Simulation summary

Within DFT-PBEsol, an atomically thin sheet of C1 Ge2 O2 (+3% in-plane biaxial strain) is found to have an average nearest-neighbour interatomic distance of 1.853 Å, a geometric thickness (center to center of the outermost atoms) of 4.008 Å, a distance from carbon to the closest atom in its first coordination shell of 1.948 Å and a longest C–neighbour distance in the first coordination sphere of 1.948 Å.
Ba2 F8 Pb1 Sn1 (P4mm) was studied in PET-MAD-S 1.6+D3(BJ) (machine-learned potential), where its VRH shear modulus G equals 20.31 GPa, its VRH Young's modulus equals 52.09 GPa, its elastic constant C11 equals 108.2 GPa, its elastic constant C12 equals -0.65 GPa, its elastic constant C13 equals 29.92 GPa and its elastic constant C33 equals 41.98 GPa.
Within DFT-PBE, Ni3Al2 (P4/mmm) (+2.25% biaxial strain in the (001) plane, other dimensions held) (remark: doubtful) is found to have a largest local magnetic moment (spin contribution) of 0.221 Bohr magnetons.
trigonal Te (+2% (0001) biaxial strain, out-of-plane dimension fixed) was studied in DFT (LDA), where its lowest zone-center optical phonon frequency (negative if imaginary) equals 79.73 cm⁻¹.